Calculated properties

Formula & Space group & Theory & Remark & Result \\
\hline
NbZrCN & #25 & r²SCAN & - & formation energy -1.20 eV per atom \\
Cr8N & #225 & r²SCAN & without LO-TO splitting & maximum zone-center phonon frequency (no LO-TO splitting) 669 1/cm \\